Computed values

Compound, Case, Theory, Remark, Result
otherwise hydrogen-terminated Si(110) surface, "reaction GeCl3* + H* → GeCl2* + HCl(g) (elimination from an adsorbed fragment; the group's Cl leaves with the other site's H) at two bonded surface atoms (Si-GeCl3 and Si-H), 1.25 nm² cell", HSE06-D3(BJ)//r2SCAN+rVV10, not checked against measurements; the saddle may be that of another motion, activation barrier 2.38 eV; reverse barrier (from the adsorbed products) 0.37 eV
"Ge(110), with one H on each top Ge atom", "etch step (*Ge)(*GeH)2GeH + HF(g) + H2O(g) → (*GeH)2GeHF + *GeH + H2O(g) (HF breaking the Ge-Ge back bond, with H2O as the proton's relay), 1.36 nm² cell", RPBE//r2SCAN+rVV10, r2SCAN+rVV10 missed its lab check on barriers, "activation barrier (from the adsorbed state) 1.85 eV; transition-state energy (relative to the separated reactants) 1.59 eV; reverse barrier (from the adsorbed products) 0.83 eV; overall barrier (largest rise from any state to a later one, desorption included) 1.85 eV"
α-cristobalite SiO2(101) with 4.9 single silanols per nm², "reaction La-O-H* + InMe3 → La-O-InMe2* + CH4 (next cycle's ligand exchange; following O-H* + LaCp3 → O-La(C5H5)2* + CpH and then O-La(C5H5)2* + H2O → O-La(C5H5)(OH)* + CpH and then O-La(C5H5)(OH)* + H2O → O-La(OH)2* + CpH; the grafted La is bonded to two O and two OH of the surface), 1.63 nm² cell", rev-vdW-DF2//r2SCAN+rVV10, r2SCAN+rVV10 missed its lab check on barriers; a higher saddle may lie on the way; the reference surface relaxed to a lower form; the starting fragment isn't quite the equation's, activation barrier (from the adsorbed state) 0.82 eV; transition-state energy (relative to the separated reactants) -0.19 eV; reverse barrier (from the adsorbed products) 1.61 eV
β-Si3N4(0001) with 6.0 NH2 and 6.0 NH per nm², "reaction N-H* + GeH4 → N-GeH3* + H2 (first ligand exchange), 1.50 nm² cell", HSE06-D3(BJ)//r2SCAN+rVV10, r2SCAN+rVV10 missed its lab check on barriers, "activation barrier (from the adsorbed state) 1.87 eV; transition-state energy (relative to the separated reactants) 1.58 eV; reverse barrier (from the adsorbed products) 1.70 eV; overall barrier (largest rise from any state to a later one, desorption included) 1.87 eV"
"GaN (10-10) surface, otherwise clean", "reaction In(CH3)2* + H* → InCH3* + CH4(g) (elimination from an adsorbed fragment; the group's CH3 leaves with the other site's H) at two bonded surface atoms (Ga-H and N-In(CH3)2), 1.32 nm² cell", HSE06-D3(BJ)//r2SCAN+rVV10, not checked against measurements; the surface rearranged as it relaxed, activation barrier 2.56 eV; reverse barrier (from the adsorbed products) 2.30 eV
"Si0.5Ge0.5(100)-(2×1), with one F on each dimer atom", "etch step F2(g) → F (on a further Ge and a further Ge) + F (on the site's neighbour Ge), with the surface's Ge-Ge parted (the first reaction of F2 near the Si-Ge back bond of (*Ge)(*GeF)(*Si)SiF), near the site: one Ge that starts bonded to Si at 2.39, Ge at 2.44, Ge at 2.44 and Ge at 2.45 Å, 1.22 nm² cell", RPBE//r2SCAN+rVV10, r2SCAN+rVV10 missed its lab check on barriers; another bond may react more easily; one random arrangement of the alloy, activation barrier (from the adsorbed state) 0.07 eV; transition-state energy (relative to the separated reactants) 0.22 eV; reverse barrier 4.16 eV; overall barrier (largest rise from any state to a later one) 0.22 eV
OH-terminated amorphous HfO2 (6.7 OH nm⁻²), "reaction O-TiCl3* + H2O → O-TiCl2(OH)* + HCl (co-reactant's ligand exchange; following O-H* + TiCl4 → O-TiCl3* + HCl; the grafted Ti is bonded to one O and one OH of the surface), 1.19 nm² cell", r2SCAN+rVV10, this method missed its lab check on barriers; one patch of a glass that a learned potential made, "activation barrier (from the adsorbed state) 0.47 eV; transition-state energy (relative to the separated reactants) -0.22 eV; reverse barrier (from the adsorbed products) 0.36 eV; overall barrier (largest rise from any state to a later one, desorption included) 0.64 eV"
clean GaAs(001)-c(4×4)β, "reaction Sb(CH3)3(g) → Sb(CH3)2* + CH3* (dissociative adsorption) at the two atoms of one dimer (bare As and bare As), the dimer is the middle one of its block, 1.28 nm² cell", r2SCAN+rVV10, this method missed its lab check on barriers; one fragment hasn't reached its own site, activation barrier (from the adsorbed state) 2.32 eV; transition-state energy (relative to the separated reactants) 1.80 eV; overall barrier (largest rise from any state to a later one) 2.32 eV